First-principles data

Formula & Space group & System & Method & Remark & Result & measured \\
\hline
Rh (110) surface & Fm-3m, cubic & 5.3 Å thick layer & GGA-PBE & - & mean density of states in a window of roughly ±0.2 eV centred on E_F 2.309 states/eV per atom & - \\
Sc2Ge2Se5 & P-3m1 & sheet, 2 layers & rev-vdW-DF2 & - & computed band gap 0.89 eV & - \\
Mg1 Se2 Sr1 & P4/mmm, tetragonal & - & GGA-PBEsol & doubtful: the cell and its end members may not have kept one structure & mixing energy relative to MgSe and SrSe in the Fm-3m structure 151.8 meV per atom & - \\
Al3 Cu2 (10-10) surface & P-3m1, trigonal & 14.4 Å thick layer & DFT-LDA & - & work function φ 4.81 eV & - \\
Ge1 N2 O1 Si1 (100) surface & P2_1, monoclinic & 19.2 Å thick layer & PBE+D3(BJ) & - & electron affinity (EA) 3.81 eV & - \\
spinel CdIn2O4 & - & V_Cd^0 defect, 28-atom supercell & PBE0 & - & computed highest occupied to lowest unoccupied eigenvalue gap 2.122 eV; net magnetic moment of the simulation cell (spin only) 2 Bohr magnetons; largest single-site spin moment (m_max) 0.448 Bohr magnetons & - \\
YNbPd & I4mm & (110) surface, 4.6 Å film & GGA-PBEsol & - & mean density of states in a window of roughly ±0.2 eV centred on E_F 1.125 states/eV per atom & - \\
PdAu2Ag2Sb & P-4m2 & - & DFT-LDA & - & mean density of states in a window of roughly ±0.4 eV centred on E_F 0.407 states/eV per atom & - \\
TiO2-B (100) surface & - & 11.5 Å thick layer & PBEsol+U & - & electron affinity (EA) 4.20 eV & TiO2 (rutile, P42/mnm): electron affinity 4 eV (single crystal, vacuum-reduced n-type, derived using Au work function 4.9 eV, Au Schottky barrier height) \\
Cu1 O1 (101) surface & P4_2/mmc, tetragonal & 10.2 Å thick layer & GGA-PBE & - & work function φ 5.41 eV & Cu1 O1 (tenorite, C2/c): work function 5.3 eV \\
rock-salt AlN & - & - & MACE-MPA-0 (machine-learned potential) & - & bulk modulus B 249 GPa & bulk modulus 221 GPa (rock-salt, high-pressure phase, zero-pressure value, energy-dispersive XRD) \\
B2 Co1 Ni1 (010) surface & Amm2, orthorhombic & 7.2 Å thick layer & GGA-PBEsol & - & work function φ 5.10 eV & - \\